Simulation summary

| Formula | Symmetry | Functional | Calculated bandgap energy [eV] |
|---|---|---|---|
| In₄Al₃As₂Bi₅ | R3m | HSE | 0.00 |
| ordered Cd₀.₂₅Zn₀.₇₅Te | P4̄m2 | HSE | 1.99 |